Q: What does LAK on r2SCAN geometries give for an In atom (bonded to 6 O; to 5 O without the defect; 2.73 Å from the defect) at interstitial H (charge -1; as a hydroxyl; nearest metals Ga at 2.6 Å, In at 2.7 Å, In at 2.7 Å, In at 2.9 Å and Zn at 3.0 Å) in amorphous InGaZnO4 of low density (5.24 g/cm³) (remark: such values missed their lab check, which had only other elements; a learned potential made the glass; metals trap two of the electrons, and in HSE06 such forms are almost never as stable as charge +1; includes a lasting rearrangement of the glass; the sign means little, as η is near 1)?
A: The quadrupole coupling C_Q of ¹¹⁵In is 166 MHz.

Task: estimate the r2SCAN+rVV10 result for the reaction Si-O + H2S → Si-SH + H-O of one molecule with one Si-O bond in a-SiO₂ (unreacted molecule beside one Si–O bond (1.63 Å, chosen for a low saddle-point energy), Si under attack 4-fold coordinated by O, leaving O 2-fold by Si at 117° to the bond) (remark: a learned potential made the glass).
Answer: distance from the attacked Si to the leaving O 1.63 Å, distance from the attacked Si to the molecule's S 4.40 Å, distance from the molecule's S to the transferred H 1.34 Å and distance from the leaving O to the transferred H 3.27 Å